Calculated properties

PBEsol on rescaled r2SCAN geometries (VASP) gives interstitial Na at the I3 (T2) stacking fault on (0001) in germanium [P63/mmc] (net charge +1, measured from its minimum-energy position in the bulk) (remark: not checked against measurements) a site energy at 0.0 Å from the fault center with 6 Ge neighbors of 0.017 eV.
HSE06 on r2SCAN geometries (VASP) predicts that interstitial helium at a (110) antiphase domain boundary in gallium monophosphide [F-43m] (after sliding along the fault plane away from the ideal configuration, defect charge 0, its most favorable bulk site taken as zero) (remark: not checked against measurements) has an E_seg (0.9 Å from the fault midplane, coordinated by 3 Ga + 1 P) of 0.029 eV and a site energy at 2.9 Å from the fault center with 4 Ga neighbors of -0.010 eV.
r2SCAN (VASP) gives C-site Al at the (111) ISF in carborundum [F-43m] (charge state -1, relative to its bulk site on the lower-energy side of the polar fault) (remark: not checked against measurements; uncertain by about 0.01 eV from the potential step across the fault) a site energy E_site in hexagonal (ABA) stacking at a distance of 0.3 Å from the central plane of the fault in the anion-face direction of 0.128 eV, a segregation energy in a hexagonally stacked layer 2.2 Å from the fault centre towards the cation face of 0.292 eV, a relative energy of the site in a cubic-stacked layer 2.8 Å from the fault centre towards the anion-terminated face of 0.000 eV, a relative energy of the site with local cubic stacking 4.7 Å from the fault midplane on the cation-face side of 0.316 eV and a relative energy of the site with local cubic stacking 12.3 Å from the fault midplane on the cation-face side of 0.245 eV.
r2SCAN (VASP) gives Sn on Al's site at the coherent twin boundary on (111) in Al [Fm-3m] (relative to its site in the bulk) (remark: not checked against measurements) a segregation energy in a hexagonally stacked layer 0.0 Å from the fault centre of -0.082 eV, an E_seg (cubic stacking, 2.3 Å from the fault midplane) of -0.003 eV, an E_seg (cubic stacking, 4.6 Å from the fault midplane) of -0.009 eV and an E_seg (cubic stacking, 6.9 Å from the fault midplane) of -0.009 eV.
r2SCAN (VASP) gives Pb_Si at the (111) CTB in elemental silicon [Fd-3m] (charge state 0, relative to its bulk site) (remark: not checked against measurements) a segregation energy in a hexagonally stacked layer 1.2 Å from the fault centre of -0.077 eV, an E_seg (cubic stacking, 2.0 Å from the fault midplane) of -0.016 eV, an E_seg (cubic stacking, 4.3 Å from the fault midplane) of 0.007 eV, an E_seg (cubic stacking, 5.1 Å from the fault midplane) of 0.002 eV and an E_seg (cubic stacking, 7.5 Å from the fault midplane) of 0.000 eV.
RPBE on rescaled r2SCAN geometries (VASP) gives Mo_Sc at the (111) CTB in scandium trialuminide [Pm-3m] (mirror-related twin domains, vs. its bulk position) (remark: not checked against measurements; the reference site may not be converged) a site energy at 0.0 Å from the fault center with 12 Al neighbors of 0.004 eV and a site energy at 2.3 Å from the fault center with 12 Al neighbors of -0.101 eV.
r2SCAN (VASP) gives Ge on Ga's site at the intrinsic stacking fault on (111) in GaAs [F-43m] (charge +1, relative to its site in the bulk on the polar fault's lower-energy side) (remark: not checked against measurements; uncertain by about 0.005 eV from the potential step across the fault) a segregation energy in a hexagonally stacked layer 0.4 Å from the fault centre towards the cation face of -0.006 eV, a site energy E_site in hexagonal (ABA) stacking at a distance of 2.9 Å from the central plane of the fault in the anion-face direction of 0.002 eV, a relative energy of the site with local cubic stacking 3.7 Å from the fault midplane on the cation-face side of -0.006 eV and a relative energy of the site with local cubic stacking 10.2 Å from the fault midplane on the cation-face side of 0.000 eV.
HSE06 on r2SCAN geometries (VASP) gives Zr on In's site at the coherent twin boundary on (111) in InP [F-43m] (a rotation twin, charge +1, relative to its site in the bulk on the polar fault's lower-energy side) (remark: not checked against measurements; uncertain by about 0.005 eV from the potential step across the fault) a site energy E_site in hexagonal (ABA) stacking at a distance of 1.3 Å from the central plane of the fault in the anion-face direction of -0.041 eV and a relative energy of the site with local cubic stacking 2.1 Å from the fault midplane on the cation-face side of -0.030 eV.
r2SCAN (VASP) gives the Sb vacancy at the intrinsic stacking fault on (111) in InSb [F-43m] (charge +1, relative to its site in the bulk on the polar fault's lower-energy side) (remark: not checked against measurements; the reference site may not be converged; uncertain by about 0.005 eV from the potential step across the fault) a site energy E_site in hexagonal (ABA) stacking at a distance of 0.5 Å from the central plane of the fault in the anion-face direction of -0.049 eV, a segregation energy in a hexagonally stacked layer 3.3 Å from the fault centre towards the cation face of -0.005 eV, a relative energy of the site in a cubic-stacked layer 4.3 Å from the fault centre towards the anion-terminated face of 0.005 eV and a relative energy of the site with local cubic stacking 7.1 Å from the fault midplane on the cation-face side of 0.031 eV.
PBEsol on rescaled r2SCAN geometries (VASP) gives Au-site Ir at the (111) ISF in gold [Fm-3m] (relative to the bulk site) (remark: not checked against measurements) a segregation energy in a hexagonally stacked layer 1.2 Å from the fault centre of 0.104 eV, an E_seg (cubic stacking, 3.6 Å from the fault midplane) of 0.050 eV and an E_seg (cubic stacking, 6.0 Å from the fault midplane) of 0.007 eV.
r2SCAN (VASP) predicts that As_P at the (111) CTB in boron monophosphide [F-43m] (rotation-type twin, net charge 0, vs. the equivalent bulk site) (remark: not checked against measurements) has a segregation energy in a hexagonally stacked layer 1.0 Å from the fault centre towards the cation face of -0.048 eV, a relative energy of the site in a cubic-stacked layer 1.6 Å from the fault centre towards the anion-terminated face of -0.002 eV, a relative energy of the site with local cubic stacking 3.6 Å from the fault midplane on the cation-face side of 0.003 eV, a relative energy of the site in a cubic-stacked layer 4.3 Å from the fault centre towards the anion-terminated face of 0.001 eV and a relative energy of the site in a cubic-stacked layer 6.9 Å from the fault centre towards the anion-terminated face of 0.000 eV.
r2SCAN+rVV10 on rescaled PBEsol geometries gives cadmium as a solute on the (111) face of nickel [Fm-3m] (close-packed B step (triangular riser) of the non-reconstructed (332) vicinal face, 11.3 Å terrace width, Cd line density 1 per 7.3 Å of step, reference state: Cd dopant in a topmost-layer Ni site midway across the terrace) (remark: not checked against measurements) a substitutional site energy at a step-edge Ni position of -0.40 eV, a substitutional site energy at a surface-layer Ni position at the step bottom of 1.06 eV, a site energy of the solute adsorbed at the step, with a bulk reservoir for the extra nickel atom of -0.30 eV and a site energy of the solute adsorbed on the terrace, with a bulk reservoir for the extra nickel atom of 0.15 eV.
HSE06 on r2SCAN geometries (VASP) gives Al-site In at the (111) ISF in aluminum monophosphide [F-43m] (charge state 0, relative to its bulk site) (remark: not checked against measurements) a segregation energy in a hexagonally stacked layer 0.4 Å from the fault centre towards the cation face of -0.013 eV and a site energy E_site in hexagonal (ABA) stacking at a distance of 2.8 Å from the central plane of the fault in the anion-face direction of -0.017 eV.
HSE06 on r2SCAN geometries (VASP) predicts that As-site Ge at the (111) ISF in indium monoarsenide [F-43m] (charge state -1, relative to its bulk site on the lower-energy side of the polar fault) (remark: not checked against measurements; uncertain by about 0.005 eV from the potential step across the fault) has a site energy E_site in hexagonal (ABA) stacking at a distance of 0.4 Å from the central plane of the fault in the anion-face direction of 0.029 eV, a segregation energy in a hexagonally stacked layer 3.1 Å from the fault centre towards the cation face of 0.036 eV and a relative energy of the site in a cubic-stacked layer 4.0 Å from the fault centre towards the anion-terminated face of 0.007 eV.
r2SCAN (VASP) gives substitutional Sn on the Sb sublattice at an anti-phase boundary on (110) in gallium(III) antimonide [F-43m] (charge state -1, relative to its bulk site) (remark: not checked against measurements) an E_seg (1.2 Å from the fault midplane, coordinated by 3 Ga + 1 Sb) of -0.219 eV, a site energy at 3.2 Å from the fault center with 4 Ga neighbors of 0.021 eV and a site energy at 5.4 Å from the fault center with 4 Ga neighbors of -0.010 eV.